Task: estimate the DFT (r2SCAN) result for a Zn atom (with a share of the trapped electrons; neighbours O at 1.94 and 1.99 Å; nearest metal Zn at 2.38 Å; 1.77 Å from the defect) at an O vacancy (charge 0; the missing O was bonded to 4 Zn; nearest metals Zn at 1.8 Å, Zn at 1.8 Å, Zn at 1.9 Å, Zn at 3.0 Å and Ga at 3.3 Å) in non-crystalline Ga-Zn oxide of metal composition Ga:Zn = 1:1 (remark: not checked against measurements; a learned potential made the glass; with the core hole its sign may differ).
Answer: initial-state Zn 1s binding-energy shift (relative to its element's mean in the defect-free film) 1.18 eV and initial-state Zn 1s binding-energy shift (relative to the same atom without the defect) 1.06 eV